ordered Si0.5Ge0.5 (Fmmm, no. 69) (-1% biaxial strain in the (001) plane) was studied in Tersoff (force field), where its strain-induced change in total energy equals 2.163 meV/atom and its ⟨σ∥⟩ (tension positive) equals -1.545 GPa.
Within SCAN+rVV10, GaAlNP (P3m1) (+4.5% uniaxial strain along [0001]) is found to have a strain-induced change in total energy of 25.20 meV/atom and a longitudinal stress in uniaxial tension (+) or compression (−) of 11.04 GPa.
cesium peroxide (Cmce, no. 64) (+1.5% uniaxial strain along [010]) was studied in r2SCAN, where its strain-induced change in total energy equals 0.561 meV/atom and its longitudinal stress in uniaxial tension (+) or compression (−) equals 0.452 GPa.
Within PBEsol+D3(BJ), ordered Cd0.2Zn0.8O (R3m, no. 160) (+3% biaxial strain in the (0001) plane) is found to have a strain-induced change in total energy of 12.83 meV/atom and a ⟨σ∥⟩ (tension positive) of 5.657 GPa.
calcium aluminum telluride (Ca3Al2Te6) (R3, no. 146) (-2% biaxial strain in the (0001) plane) was studied in r2SCAN (remark: doubtful: it relaxed to a cell whose proportions differ from the given one's by over 8%), where its strain-induced change in total energy equals -2.334 meV/atom and its ⟨σ∥⟩ (tension positive) equals 0.418 GPa.
indium aluminum nitride (InAl2N3) (Imm2, no. 44) (+2.4% biaxial strain in the (001) plane) was studied in PBEsol, where its strain-induced change in total energy equals 8.881 meV/atom and its ⟨σ∥⟩ (tension positive) equals 4.895 GPa.
Within TPSS, Al3BN2P2 (P-4m2) (+2.4% biaxial strain in the (001) plane, other dimensions held) is found to have a strain-induced change in total energy of 14.97 meV/atom and a ⟨σ∥⟩ (tension positive) of 7.421 GPa.
Within PET-OMat-S (machine-learned potential), Na2TaBiO6 (R3) (+0.8% biaxial strain in the (0001) plane) is found to have a strain-induced change in total energy of 1.023 meV/atom and a ⟨σ∥⟩ (tension positive) of 1.694 GPa.